Calculated properties

[r²SCAN+rVV10] I-42d ZnCN2(110) on P63mc GaN(10-10): separation work = 1.29 J/m², shortest interfacial contact distance = 1.99 angstrom, interfacial dipole energy = 0.18 eV
[r²SCAN+rVV10] NbGe₂ (101̄0)/Sr₂Ta₂O₇ (010) interface: shortest interfacial contact distance = 2.24 angstrom, interfacial dipole energy = 0.63 eV